Simulation summary

We ran DFT-HSE06 on a neutral S interstitial in Cd2HgZnS4 (space group I-4) (32-atom cell) and found that its computed largest gap near E_F is 1.655 eV and its computed gap between the highest occupied and lowest unoccupied levels is 1.655 eV.
When NiIr3(100) (space group No. 139) (9.4 Å thin film) is calculated with DFT (LDA) (remark: doubtful: it includes the strain energy of another functional's geometry), the E_surf is 3.66 J m-2.
We ran DFT-r2SCAN on Al8Rh3Ru (space group No. 71) and found that its electronic density of states near the Fermi level (within about 0.4 eV) is 0.353 states/eV per atom.
We ran DFT-PBEsol on PtZr2Mg(110) (space group No. 99) (7.0 Å thin film) and found that its work function is 3.86 eV.
When the (10-10) surface of La2Pd6Al (space group P-3m1) (5.0 Å film) is calculated with DFT-PBEsol, the electronic density of states near the Fermi level (within about 0.2 eV) is 0.487 states/eV per atom.
When the point defect Zr_Ti in ordered Hf0.75Ti0.25Al2 (space group No. 160) (sublattice concentration 1/4) is calculated with DFT-PBEsol, the electronic density of states near the Fermi level (within about 0.4 eV) is 0.407 states/eV per atom.
When AuNi2Ta (space group No. 69) is calculated with DFT-HSE06, the cell volume per atom is 13.7 A^3/atom.
When Hf6Sn2Ge (space group P-62m) is calculated with PET-OMAD-S (machine-learned potential), the cell volume per atom is 20.7 A^3/atom.
When the point defect Se_O (14-fold site) in La3SiN3O2 (space group No. 42) (sublattice concentration 1/8) is calculated with DFT-r2SCAN, the a is 9.988 Å, the b-axis lattice constant is 11.07 Å, the cell length c is 9.900 Å, the average bond length at the dopant site (14 nearest neighbors) is 3.224 Å and the volume change per atom is 6.192 %.
When CrTa2Ba3O9 (space group No. 164) is calculated with SevenNet-0 (machine-learned potential), the cell volume per atom is 14.4 A^3/atom.
We ran DFT-PBEsol on CsIBr2 (space group No. 166) and found that its average electron effective mass is 0.71 m0.
When the point defect Ti_V in Ni2VSi3 (space group No. 115) (sublattice concentration 1/4) is calculated with DFT-r2SCAN, the a is 3.805 Å, the cell length c is 5.524 Å, the average bond length at the dopant site (4 nearest neighbors) is 2.385 Å and the volume change per atom is 0.916 %.
We ran DFT-HSE06 on ordered MgTe0.5S0.5 (space group No. 65) and found that its cell volume per atom is 28.9 A^3/atom.
We ran N12 on Nb4Ti(001) (space group No. 12) (8.3 Å thin film) and found that its electronic density of states near the Fermi level (within about 0.2 eV) is 1.560 states/eV per atom.
We ran DFT-r2SCAN on ScCoP (space group P31m) and found that its a is 6.315 Å and its cell length c is 3.621 Å.
We ran AM05 on the point defect In_Pb (site 2 of 3) in CdPb6Te7 (space group No. 139) (sublattice concentration 1/12) (remark: doubtful: it includes the strain energy of another functional's geometry) and found that its energy of substitution is 0.40 eV.
We ran rVV10 on a 2D form of ScGeTe3 (space group No. 11) (thickness 1 layer) and found that its energy of cleavage is 0.42 J m-2.
We ran BEEF-vdW on the point defect Pt_Pd (5-fold site) in TiPd3La2Ge4 (space group No. 21) (sublattice concentration 1/9) and found that its electronic density of states near the Fermi level (within about 0.4 eV) is 0.526 states/eV per atom.
We ran DFT-r2SCAN on the point defect Ru_i (q = 0) in RuKTeO6 (space group No. 149) (27-site supercell) (remark: not the ground state) and found that its maximum host-atom displacement is 0.212 Å.
We ran optPBE-vdW on AlRh3Ca2Si4 (space group No. 115) and found that its electronic density of states near the Fermi level (within about 0.4 eV) is 0.508 states/eV per atom.
When GaAlS3 (space group No. 9) is calculated with DFT-r2SCAN (remark: doubtful), the average electron effective mass is 0.38 m0.
We ran DFT-PBEsol on the point defect F_N in Zr4BN2 (space group No. 63) (sublattice concentration 1/12) and found that its energy of substitution is 0.37 eV.
When PdZr2Si2(100) (space group No. 71) (5.7 Å thin film) is calculated with HISS, the electronic density of states near the Fermi level (within about 0.2 eV) is 0.453 states/eV per atom.
When the point defect Se_Cl in PdRb2F2Cl2 (space group No. 65) (sublattice concentration 1/8) is calculated with DFT-r2SCAN, the total magnetization of the cell is 1 μ_B and the maximum local spin moment is 0.437 μ_B.
When NbTa3Li3CsS12 (space group No. 148) is calculated with TM (remark: doubtful: it includes the strain energy of another functional's geometry), the formation energy per atom is -1.03 eV per atom.
We ran r²SCANh on Sc2GeO5 (space group No. 15) and found that its computed bandgap energy is 5.88 eV.
When the point defect Rh_Y in thortveitite-type Y2Si2O7 (sublattice concentration 1/6) is calculated with evGW0@r²SCAN, the computed largest gap near E_F is 5.304 eV and the computed gap between the highest occupied and lowest unoccupied levels is 5.304 eV.
When Sc4Rh8Zn2CdGa (space group I4/mmm) is calculated with BEEF-vdW (remark: doubtful), the energy of mixing ΔE_mix (reference states: Sc2Rh4ZnGa and Sc2Rh4ZnCd, both in space group P4/mmm) is -3.664 meV per atom.
We ran DFT-r2SCAN on ordered Sr0.8Ca0.2O(001) (space group No. 87) (10.1 Å thin film) and found that its E_surf is 0.63 J m-2.
When CuCr2V6Ti6 (space group No. 69) is calculated with DFT-PBEsol, the electronic density of states near the Fermi level (within about 0.4 eV) is 1.458 states/eV per atom, the degree of spin polarisation around E_F is -7.56 %, the highest Γ-point phonon frequency of the simulation cell is 264.0 cm-1 and the maximum local spin moment is 0.568 μ_B.
When the point defect S_Se (next to 3 Li, 2 Mn and 1 Sc) in MnScLi2Se4 (space group No. 10) (sublattice concentration 1/16) is calculated with DFT-PBEsol, the energy of substitution is -0.31 eV.
When the point defect Pt_Al in corundum (Al2O3) (sublattice concentration 1/16) is calculated with DFT-HSE06 (remark: doubtful: it includes the strain energy of another functional's geometry), the energy of substitution is 9.24 eV.